| crystal | system | functional | remark | result |
|---|---|---|---|---|
| Si(001)-2×1 with adsorbed H on all spectator sites | band of the symmetric Si-H stretch of SiH3 bonded to Si (one mode per cell) at the reacting site after the step Si2H6(g) → Si2H5* + H* (at the two atoms of one dimer (bare Si and bare Si)), cell area 2.4 nm² | r2SCAN+rVV10 | not checked against measurements; the product may have lower forms | infrared intensity (per cell, field normal to the surface) 0.4 km/mol |
| tetragonal SrTiO3 | Cd-on-Ti substitution, charge -2, atom: Ti with 6 O at 1.80 to 2.01 Å, 3.9 Å from the defect | PBEsol ΔSCF on r2SCAN geometries | such values missed their lab check, which had only other elements | core-level Ti 2p binding-energy shift (relative to the perfect crystal) -0.20 eV |
| ZrCl4 on clean Ge(111)-(2×2) with adatoms and rest atoms | associative (non-dissociative) adsorption at 0.60 nm⁻² | HSE06-D3//r2SCAN+rVV10 | the same calculation in r2SCAN+rVV10 missed its lab check | adsorption energy (negative if bound) -1.29 eV |
| 4H-SiC(11-20) with an overlayer of SiO2 | Si atom (bonded to 3 O at 1.61 to 1.67 Å and 1 Si at 2.37 Å; 1.1 Å from the defect's centre; 2.1 Å into the amorphous SiO2 from the interface) at an O vacancy (charge -2; 2.0 Å into the amorphous SiO2 from the interface) in a stack | PBEsol ΔSCF on HSE06 geometries | atoms' shifts narrowly missed their lab check; one small model of the interface; its carriers may lie in a trap of the stack's own; the defect has rebonded away from its first site; the frozen core made Si's shifts 12% too large in test molecules; includes this model's interface dipole | final-state (screening) part of the Si 2p shift (relative to the mean line inside the 4H-SiC without the defect) 0.85 eV |
| bare Ni(111) surface | O atom (in C6H5CoO; bonded to C, and to Ni of the surface) of the adsorbed product of the step CoCp(CO)2 → Co(C5H5)(CO)* + CO*, surface coverage 1.20 nm⁻² | PBEsol ΔSCF on r2SCAN+rVV10 geometries | its lab check passed, but had no case like this; the product may have lower forms | core-level O 1s binding energy (from the Fermi level, calibrated to one measured line) 530.96 eV |
| a-InGaZnO (In:Ga:Zn = 1:1:2) | O atom (bonded to 1 Ga and 2 Zn; 3.33 Å from the defect) at interstitial H (charge +1; as a hydroxyl; nearest metals Zn at 2.4 Å, Zn at 2.6 Å, Zn at 2.8 Å, Ga at 2.9 Å and In at 3.0 Å) | DFT-r2SCAN | not checked against measurements; a learned potential made the glass; includes a lasting rearrangement of the glass; without the cell's charged background, about 0.2 eV higher per unit of positive charge; with the core hole its sign may differ | initial-state O 1s binding-energy shift (relative to its element's mean in the defect-free film) -0.35 eV; initial-state O 1s binding-energy shift (relative to the same atom without the defect) -0.05 eV |
| single Ge atom adsorbed on Ru(10-10) | - | RPBE | not checked against measurements; the program warned about an electronic state; the slab's magnetism may be an artefact | adsorption energy from the free atom (negative if bound) -4.953 eV |
| β-SiC | C-C pair (C_Si–C_Si), global-minimum configuration found for each charge state | DFT-HSE06 | not checked against measurements | transition level above the valence band top at a hydrostatic volume change of +1.5% (+2/+1) 0.206 eV; transition level above the valence band top at +2% biaxial strain in the (001) plane in the most favourable orientation (+2/+1) 0.075 eV; transition level above the valence band top at -1% strain under uniaxial stress along [110] in the most favourable orientation (+2/+1) 0.114 eV; transition level above the valence band top at +1% strain under uniaxial stress along [110] in the most favourable orientation (+2/+1) 0.176 eV |
| Al(CH3)3* + CuI* → Al(CH3)3I* + Cu* on Al/Cu-terminated η2-CuAl(001) (b < c < a setting) | - | RPBE//rev-vdW-DF2 | this method puts whole depositions too far uphill | reaction energy (each species adsorbed separately) 0.58 eV |
| reactant complex of the gas-phase abstraction Ru(dmbd)(CO)3 + Br → Ru(CH3C(CH2)C(CH2)CH2)(CO)3 + HBr | doublet; dmbd: 2,3-dimethylbutadiene | r2SCAN-D4//ωB97X-D3(BJ) | not checked against measurements | enthalpy at 298 K relative to the separated reactants -96.9 kJ/mol |
| an adatom of Pt on free-standing monolayer 1T-HfSe2 | - | DFT-HSE06 | such sites, shapes and spins missed their lab check | height of the Pt atom above the sheet's outer atomic plane (charge -2) 0.19 Å; Bader charge of the Pt atom (charge -2) -0.69 e |
| Pt/Al(111) surface alloy with 0.25 ML Pt in the top layer | - | r2SCAN+rVV10 | the added element's arrangement is assumed | work function 4.16 eV |
| a free-standing (10-10) film of 6 cation layers cut from wurtzite (P63mc) GaN | 2×1 cell, bare, doped with 1 In for Ga per 33 Å² cell, dopants in the middle layers | one-shot HSE06 on r2SCAN+rVV10 orbitals and geometries | not checked against measurements | solution energy (taking up wurtzite InN and giving off wurtzite GaN) 0.360 eV per In |
| SiO2(101) (α-cristobalite) with a surface F density of 4.9 nm⁻² | one impact of a neutral 25 eV Ar atom, normal impact, in-plane distance from the aim point 0.67 Å for F (height 0.9 Å) and 1.21 Å for Si (depth 0.6 Å), sample at 0 K, depths referenced to the topmost host atom, negative outward | r2SCAN molecular dynamics | one trajectory, not a mean | distance from the projectile to its nearest atom (at 1.2 fs) 3.24 Å; distance from the projectile to its nearest atom (at 7.1 fs) 2.60 Å; distance from the projectile to its nearest atom (at 13 fs) 2.01 Å; distance from the projectile to its nearest atom (at 20.4 fs) 1.59 Å; distance from the projectile to its nearest atom (at 31.6 fs) 2.04 Å; distance from the projectile to its nearest atom (at 42.7 fs) 2.46 Å |
| amorphous In-Ga oxide (In:Ga = 1:1) | In atom (bonded to 6 O; to 5 O without the defect; 3.91 Å from the defect) at an O vacancy (charge +2; the missing O was bonded to 1 In and 2 Ga; nearest metals Ga at 1.8 Å, In at 1.9 Å, Ga at 2.9 Å, Ga at 3.2 Å and In at 3.7 Å) | HSE06 on r2SCAN geometries | such values missed their lab check, which had only other elements; a learned potential made the glass | quadrupole coupling C_Q of ¹¹⁵In -208 MHz |
| Hf segregant at the O-terminated Mo(110)/SiO2(0001) coincidence interface (SiO2 as α-quartz) | 1 solute per 1.19 nm², 17:6 surface unit cell match, twist angle 4.7°, SiO2 strain -0.9% and -4.3% | RPBE | the same calculation in r2SCAN missed its lab check; an idealized interface, with no sites tried inside the SiO2; the partner has distorted; the conductor would break within itself first; the fracture surfaces are metastable; the bare oxygen-rich face may have a lower form | Rice-Wang change in the work of separation per solute atom (negative if embrittling) (solute on the Mo fracture surface) 0.73 eV |